Hg2Cd3S2Te3 [Imm2] by Stillinger-Weber (force field) -> lowest zone-centre optic mode frequency (negative when imaginary) 38.36 cm^-1